Simulation summary

Q: What does DFT-r2SCAN give for Si2O3Cl2 (R-3, no. 148) (temperature: 300, carriers: electrons, doping: 19)?
A: The thermoelectric power factor (PF) anisotropy ratio, best/worst axis, with electron doping optimised for the best axis (AMSET, T = 300 K) is 1.2, the ZT at optimal n-type doping (T = 300 K, assumed κL) is 0.08, the conduction-band deformation potential is 0.8 eV and the ε∞ (AMSET input) is 2.3.

Q: What does DFT-r2SCAN give for ordered In0.5Ga0.5N (P-4m2, no. 115) (temperature: 300, carriers: electrons, doping: 19)?
A: The thermoelectric power factor (PF) anisotropy ratio, best/worst axis, with electron doping optimised for the best axis (AMSET, T = 300 K) is 1.3, the ZT at optimal n-type doping (T = 300 K, assumed κL) is 0.17, the conduction-band deformation potential is 3.1 eV, the ε∞ (AMSET input) is 7.6, the AMSET input static dielectric constant ε0 is 12.8 and the effective polar-optical-phonon (POP) energy is 74 meV.